Simulation summary

the aqueous conversion of [BaCl(H2O)7]⁺ (distorted dodecahedral, singlet) to [BaCl(H2O)6]⁺ (pentagonal bipyramidal, singlet), balanced by liquid water; LC-ωPBE-D3(BJ)/SMD//B3LYP-D4 with no outer waters (remark: not checked against measurements); standard Gibbs energy change at 25 °C: 2.9 kJ/mol
zinc-blende GaP (F-43m), P on Ga's site, charge -1, spin 1/2, about C3v symmetry, nucleus: P with 1 P at 2.29 Å and 3 Ga at 2.35 to 2.36 Å, 2.29 Å from the atom with the most spin, mean of 3 alike; r2SCAN on HSE06 geometries (remark: the isotropic part lacks core polarization); isotropic ³¹P hyperfine coupling a: 195 MHz; axial ³¹P hyperfine coupling b (A∥ = a + 2b): 36.8 MHz
Si3H8* → SiH3SiHSiH3* + H* step on a NiSi(111) slab with Ni/Si termination and 0.6 iPr-dad per nm² already adsorbed, 1.54 nm² cell, iPr-dad: 1,4-diisopropyl-1,4-diazabutadiene; harmonic transition-state theory on rev-vdW-DF2 (remark: this method missed its lab check on clean surfaces' barriers; getting through the layer probably has a higher barrier; no saddle, as the path falls straight to the products); log10 of the backward rate constant in s⁻¹ (300 °C, per site at unit coverages): 2.2; log10 of the reaction probability per collision from the gas (300 °C, if the layer doesn't block it): 0.0
thermal ALD of Ni2Al3 on Al-terminated Ni2Al3(10-11) from Ni(Me-amd)2, then Al(N(CH3)2)3, then H2, doses: 10 Pa for 2 s then 100 Pa for 10 s then 100 Pa for 10 s, with 5 s purges, Me-amd: N,N'-dimethylacetamidinate; a mean-field microkinetic model on RPBE//rev-vdW-DF2 (worse than guessing on published processes) (remark: this model missed its lab check; growth from the precursor alone may be false; the precursor already loosens a ligand as it lands; the model has no sink for the precursor's carbon, so any that stays limits growth; saturation is unsure, as dense layers rebuild the surface; no growth of Ni2Al3, with solid C favoured; that may be false, as this functional puts deposition too far uphill; a gap in growth may be false, as a full layer can jam in the model); net Al growth per cycle (200 °C): 0.00 atoms/nm²; net Ni growth per cycle (200 °C): 0.0096 atoms/nm²; net Al growth per cycle (300 °C): 0.00 atoms/nm²; net Ni growth per cycle (300 °C): 0.00 atoms/nm²
O_i near the SiO2/Al0.25Ga0.75N interfaces (polar faces of Al0.25Ga0.75N), 5.1 Å into the Al0.25Ga0.75N from interface 2, the N face, (000-1), of Al0.25Ga0.75N against SiO2, bonded to 2 Al + 2 Ga at charge +2, bonded to 3 Al at charge -2; HSE06 hybrid DFT (remark: one site in one model; includes a wider rearrangement of the stack; the defect moves or rebonds away from this site; this method missed its lab check; includes rebonding); vertical level above valence band of Al0.25Ga0.75N (charge +1 to 0): 2.82 eV; relaxation energy after the vertical transition (charge +1 to 0): 1.22 eV; mass-weighted displacement ΔQ between the charge states (+1/0): 18.8 amu^½ Å
thermal ALD of CuAl on Al/Cu-terminated η2-CuAl(001) (axes b < c < a) from Cu(acac)2, then Al(CH3)3, then H2, doses: 10 Pa for 2 s then 100 Pa for 10 s then 100 Pa for 10 s, with 5 s purges, acac: acetylacetonate; a mean-field microkinetic model on r2SCAN+rVV10//rev-vdW-DF2 (worse than guessing on published processes) (remark: this model missed its lab check; growth from the precursor alone may be false; the precursor already loosens a ligand as it lands; the model has no sink for the precursor's carbon, so any that stays limits growth; saturation is unsure, as dense layers rebuild the surface; no growth of CuAl, with solid Al2O3 favoured; that may be false, as this functional puts deposition too far uphill); net Al growth per cycle (100 °C): 0.00 atoms/nm²; net Cu growth per cycle (100 °C): 0.0098 atoms/nm²; net Al growth per cycle (200 °C): 0.012 atoms/nm²; net Cu growth per cycle (200 °C): 0.026 atoms/nm²
the reaction Al(dmap)* → Al* + dmap* on Al-terminated θ-CuAl2(001) precovered with 2.7 dmap per nm², 1.83 nm² cell, dmap: 1-dimethylamino-2-propoxide; rev-vdW-DF2 (remark: this method missed its lab check on clean surfaces' barriers; the surface itself rearranges; the layer rearranges into a higher form than its reference, and a lower one may exist; the search may have missed a lower arrangement of the layer; only an estimate, as no saddle converged); activation barrier from the adsorbed reactant: 0.84 eV
alpha-CaF2, Va_Ca-mediated In_Ca diffusion, path: the lowest for long-range travel, charge -1; HSE06 hybrid DFT (remark: not checked against measurements); migration barrier: 2.19 eV; migration volume (positive if pressure raises the barrier): 21.0 Å³; slope of the migration barrier with tensile biaxial strain in the (001) plane (minimum over orientations): -204 meV/%; slope of the migration barrier with tensile biaxial strain in the (001) plane (maximum over orientations): -102 meV/%; slope of the migration barrier with tensile strain under uniaxial stress along [110] (minimum over orientations): -84 meV/%; slope of the migration barrier with tensile strain under uniaxial stress along [110] (maximum over orientations): 31 meV/%
an N dangling bond (backed by two Si and one Ga) near the interface of Si3N4 on the polar faces of Al0.25Ga0.75N, 1.1 Å into the amorphous Si3N4 from interface 1, the metal face, (0001), of Al0.25Ga0.75N against Si3N4, total charge 0, reaction: N• + H2 → N-H + H; HISS (remark: one path at one site in one model; not checked against measurements); reaction energy from separated reactants to separated products: 0.20 eV
adatom of palladium on the (100)-oriented surface of MnP-type PdSi terminated by silicon atoms, unreconstructed surface; RPBE + transition-state theory with r2SCAN vibrations (remark: the same calculation in r2SCAN missed its lab check on pure metals' adatoms; its lowest form is Pd on Si's site plus Si adatom; a lower path may exist; a lower form of the defect may exist; may not be converged with the cell's size; another, rearranged cut of this plane is lower; this ideal face wouldn't be stable in equilibrium); log10 of the defect's own diffusion coefficient in cm²/s at 300 °C (across [010]): -6.2; log10 of the surface mass-transport diffusivity δD in cm³/s at 100 °C (across [010], stoichiometric crystal): -22.2; log10 of the surface mass-transport diffusivity δD in cm³/s at 300 °C (across [010], stoichiometric crystal): -18.1; log10 of the surface mass-transport diffusivity δD in cm³/s at 400 °C (across [010], stoichiometric crystal): -17.0
Si-O cleavage in Si(CH2OH)(OH)2-OSiH3, a model cluster for a low-k film or a monolayer of silane, by HF(aq) accompanied by H3O⁺, associative route in 1 M pre-associated etchant with 3 extra explicit solvent waters; ωB97M-V/SMD//B3LYP-D4 (remark: this method missed its lab check; the change with temperature is unreliable); Gibbs energy barrier at 80 °C (largest rise from the reactants or any minimum reached first): 59.0 kJ/mol; log10 of the Eyring rate per bond in s⁻¹ (80 °C, 1 mol/L of preassociated etchant): 4.1
a 2-atom Ti cluster on β-Si3N4(10-10) with 4.5 NH2 and 4.5 NH per nm², lowest flat-lying form; r2SCAN+rVV10 (remark: the flat form isn't level); shortest Ti-Ti distance within the cluster: 2.05 Å; shortest distance to a surface N atom: 2.25 Å; net Bader charge on the cluster: 0.43 e; net Hirshfeld spin moment on the cluster: 1.8 μB; adhesion energy against the free cluster frozen in this shape (positive if bound): 2.43 eV
(B, Lu)-codoped w-AlN with B on 4.17% and Lu on 4.17% of cation sites, 0 GPa, one Al44B2Lu2N48 quasirandom supercell, lowest of the unconstrained ferroelectric switching paths found, 48 formula units; DFT (PBEsol) (remark: not checked against measurements); switching barrier: 80.8 meV per formula unit
HfZrO4 (Pc, no. 7), H_i-Y_Zr, ferroelectric orthorhombic phase with alternating (001) planes of Hf and Zr, q = -1, S = 1/2, near-C1 symmetry; r2SCAN on HSE06 geometries (remark: this charge is never the stable one); net spin on all the H atoms: 0.20 electrons; net spin on all the Hf atoms: 0.09 electrons; net spin on all the O atoms: 0.27 electrons; net spin on all the Y atoms: 0.00 electrons; net spin on all the Zr atoms: 0.44 electrons
gas-phase dissociative ionization e⁻ + Y(allyl)3 → Y(allyl)2 + allyl⁺ + 2 e⁻; ωB97M-V//ωB97X-D3(BJ) (remark: not checked against measurements); thermochemical threshold energy at 0 K: 11.25 eV
Ni2Si (Pnma, no. 62), vacancy-mediated migration of Ti, at a Ni lattice site with a paired Ni vacancy, cell axes ordered b < a < c; PBEsol on r2SCAN geometries (remark: not checked against measurements; activation energies built on it missed their lab check); migration barrier (along [010]): 1.75 eV; upper bound on the migration barrier (within the (100) plane): 1.83 eV; upper bound on the migration barrier (in all three dimensions): 1.95 eV; top of the highest hop in which the guest moves (above the lowest guest-vacancy pair): 1.19 eV
gaseous Te2, name: ditellurium; binary-encounter-Bethe (BEB) theory on Hartree-Fock orbitals with an ωB97M-V threshold (remark: this method missed its lab check; its ionization threshold is unsure); peak total electron-impact ionization cross section: 11.4 Å²
amorphous Ga-Zn-O with Ga:Zn = 1:1, O atom (bonded to 1 Ga and 3 Zn; 3.63 Å from the defect) at interstitial H (charge -1; as H on metal; nearest metals Zn at 1.7 Å, Ga at 1.8 Å, Zn at 2.6 Å, Ga at 2.7 Å and Zn at 2.7 Å); r2SCAN meta-GGA (remark: not checked against measurements; a learned potential made the glass; usually not the lowest form at this charge; without the cell's charged background, about 0.2 eV higher per unit of positive charge; with the core hole its sign may differ); initial-state O 1s binding-energy shift (relative to its element's mean in the defect-free film): 0.23 eV; initial-state O 1s binding-energy shift (relative to the same atom without the defect): 0.02 eV
amorphous In-Zn-O with In:Zn = 2:1, In atom (bonded to 5 O; to 4 O without the defect; 3.88 Å from the defect) at an O vacancy (charge +2; the missing O was bonded to 2 In and 1 Zn; nearest metals Zn at 1.5 Å, In at 2.1 Å, Zn at 2.7 Å, In at 2.9 Å and Zn at 3.1 Å); r2SCAN meta-GGA (remark: not checked against measurements; a learned potential made the glass; without the cell's charged background, about 0.2 eV higher per unit of positive charge; with the core hole its sign may differ); initial-state In 1s binding-energy shift (relative to its element's mean in the defect-free film): 0.48 eV; initial-state In 1s binding-energy shift (relative to the same atom without the defect): 0.30 eV
amorphous In-Ga-O with In:Ga = 1:5, O atom (bonded to 1 In and 2 Ga; 3.30 Å from the defect) at interstitial H (charge +1; as a hydroxyl; nearest metals Ga at 2.4 Å, In at 2.6 Å, Ga at 2.7 Å, Ga at 2.9 Å and Ga at 3.0 Å); HSE06 on r2SCAN geometries (remark: such values missed their lab check; a learned potential made the glass); quadrupole coupling C_Q of ¹⁷O: 6.59 MHz
Ge_Ga + H near the interface of amorphous HfO2 on amorphous InGaZnO4, 2.9 Å deep in a-InGaZnO4, measured from interface 1; r2SCAN meta-GGA (remark: one site in one model; shallow levels aren't counted); stable charge across the gap of amorphous InGaZnO4: 2 e
amorphous SnO2 containing an H_i defect, structure 5, 156 atoms per cell, EF = EC, μ = ½E(H2); HISS (remark: a learned potential made the glass; not checked against measurements); formation energy at the most stable site (charge +1): -1.40 eV; formation energy at the most stable site (charge -1, counting only the hydride at -1): 0.62 eV
amorphous InGaZnO_x (In/Ga/Zn molar ratio 10/1/1), O atom (bonded to 3 In; 3.25 Å from the defect) at interstitial H (charge -1; as H on metal; nearest metals In at 1.8 Å, In at 2.6 Å, In at 2.9 Å, In at 3.0 Å and In at 3.1 Å); HSE06 on r2SCAN geometries (remark: such values missed their lab check; a learned potential made the glass; the structure isn't a minimum in HSE06; usually not the lowest form at this charge); quadrupole coupling C_Q of ¹⁷O: 3.59 MHz
clean Cu(111) surface, C atom (in C3NiO3; bonded to O and Ni; one of 3 alike) of the adsorbed product of the step Ni(CO)4 → Ni(CO)3* + CO*, at a coverage of 1.14/nm²; r2SCAN ΔSCF on r2SCAN+rVV10 geometries (remark: its lab check passed, but had no case like this; the product may have lower forms); core-level C 1s binding energy (from the Fermi level, calibrated to one measured line): 286.10 eV
Nb4N3 (I4/mmm, no. 139), Ti solute, chemical potentials bounded by the elemental phases or spontaneous vacancy formation, competing compounds not considered; optB86b-vdW on r2SCAN geometries (remark: the same calculation in r2SCAN missed its lab check); equilibrium activation energy of diffusion by Nb vacancies, from its most stable site (Nb-rich): 5.58 eV; equilibrium activation energy of diffusion by Nb vacancies, from its most stable site (N-rich): 3.57 eV
amorphous Ga-Zn oxide (Ga:Zn = 1:2), Ga atom (bonded to 4 O at 1.81 to 1.87 Å) (the lower in coupling of 2 such), defect-free, quenched sample 5; r2SCAN with semicore states (remark: such values missed their lab check; a learned potential made the glass); quadrupole coupling C_Q of ⁷¹Ga: -12.7 MHz
amorphous InGaZnO_x (In/Ga/Zn molar ratio 2/1/1), O atom (bonded to 2 In, 1 Ga and 1 Zn at 1.95 to 2.30 Å) (the lower in coupling of 2 such), pristine, quenched model 8; r2SCAN with semicore states (remark: such values missed their lab check; a learned potential made the glass; the sign means little, as η is near 1); quadrupole coupling C_Q of ¹⁷O: -1.96 MHz
the aqueous cleavage of the Si-O bond of Si(OH)3-OH by F⁻, 2 further explicit waters, etchant at 1 mol/L, associative path; PBE0-D3(BJ)/SMD//B3LYP-D4 (remark: this method missed its lab check); Gibbs energy barrier at 25 °C (largest rise from the reactants or any minimum reached first): 67.1 kJ/mol; log10 of the Eyring rate per bond in s⁻¹ (25 °C, 1 mol/L of etchant): 1.0
Sb on Ti's site in amorphous Ti42Si8N50, mean over sites; r2SCAN meta-GGA (remark: not checked against measurements; a learned potential made the glass; some hops differ from the host atom's; other atoms move most in some hops; sites were chosen for an easy hop of the host's atom); activation energy of the vacancy hop relative to Ti's own (barrier difference less binding): -0.58 eV
low quartz (SiO2), Mg_Si-Hf_Si, charge state -1, total spin 1/2, approximate point group C1; DD-PBE0 on HSE06 geometries (remark: HSE06, which gave the structure, may spread the hole too far); net spin on all the Hf atoms: 0.00 electrons; net spin on all the Mg atoms: -0.01 electrons; net spin on all the O atoms: 1.01 electrons; net spin on all the Si atoms: 0.00 electrons
amorphous Ga-Zn-O with Ga:Zn = 2:1, Ga atom (bonded to 4 O at 1.81 to 1.88 Å), pristine, quenched model 4; r2SCAN with semicore states (remark: such values missed their lab check; a learned potential made the glass); quadrupole coupling C_Q of ⁷¹Ga: -19.0 MHz
N on O's site with added H near the interface of amorphous SiO2 on amorphous InGaZnO4 (model 2), 3.5 Å into the amorphous InGaZnO4 from interface 2; r2SCAN meta-GGA (remark: one site in one model; the passivant doesn't stay bonded at the defect; not checked against measurements); binding energy (positive if bound) relative to interstitial H 5.0 Å into the amorphous InGaZnO4 (Fermi level at the VBM of amorphous InGaZnO4): 0.28 eV